Simulation summary

We ran rSCAN on LaScO3 [P3m1, no. 156] and found that its mh* (harmonic average over directions) is 1.891 m0.
When a freestanding sheet of PtS2 is calculated with PBEsol (remark: doubtful), the mh* (harmonic average over directions) is 0.798 m0.
When In2GeHfO7 [Cm, no. 8] is calculated with PBE (remark: doubtful), the mh* (harmonic average over directions) is 2.290 m0.
When YInN2 [R-3m, no. 166] (using the ScInN2 cell parameters) is calculated with WC, the mh* (harmonic average over directions) is 0.405 m0.
When anatase TiO2 (-1.6% biaxial strain parallel to (100)) is calculated with PBE, the mh* (harmonic average over directions) is 1.458 m0, the E_strained − E_unstrained is 5.703 meV per atom and the avg. in-plane stress (+ = tension) is -4.821 GPa. In the lab, unstrained TiO2 (anatase, I41/amd) shows a hole mass of 0.8 m_e.
When ordered Sn0.25Ge0.75Se [Pm, no. 6] (sheared by +3.38% between the [010] and [001] axes) is calculated with LDA, the mh* (harmonic average over directions) is 0.352 m0, the E_strained − E_unstrained is 1.114 meV per atom and the shearing stress is 0.467 GPa.
We ran vdW-DF-C09 on Na2S [Pnma] and found that its mh* (harmonic average over directions) is 0.728 m0.
When BaHg2Si2Se7 [Pc, no. 7] is calculated with PBEsol, the mh* (harmonic average over directions) is 0.783 m0.
We ran PBEsol on MgCrO4 [Cmcm, no. 63] and found that its mh* (harmonic average over directions) is 2.001 m0.
We ran WC on a freestanding sheet of CdI2 (biaxially strained in plane by +1%) and found that its mh* (harmonic average over directions) is 0.671 m0.
We ran PBEsol on SrAl2ZrO6 [P4/mmm, no. 123] (at 3 GPa) and found that its mh* (harmonic average over directions) is 0.762 m0.
When ZrSn3S8 [R-3m, no. 166] (+1.5% biaxial strain parallel to (0001)) is calculated with PBE (remark: doubtful), the mh* (harmonic average over directions) is 1.060 m0.
We ran PBEsol on PbF2 [P212121, no. 19] (sheared by +6.75% between the [100] and [010] axes) (remark: doubtful) and found that its mh* (harmonic average over directions) is 2.928 m0.
When ordered Sc0.6Ga0.4N [C2/m, no. 12] (-2.25% (001) biaxial strain, out-of-plane dimension fixed) is calculated with PBEsol, the mh* (harmonic average over directions) is 0.484 m0, the E_strained − E_unstrained is 19.15 meV per atom and the avg. in-plane stress (+ = tension) is -13.30 GPa.
When phosgenite-type Pb2CO3Br2 (at 7.5 GPa) is calculated with PBEsol, the mh* (harmonic average over directions) is 0.643 m0.
We ran PBE on LaPb2TaO6 [C2/m, no. 12] (-1.5% biaxial strain parallel to (001)) and found that its mh* (harmonic average over directions) is 0.843 m0.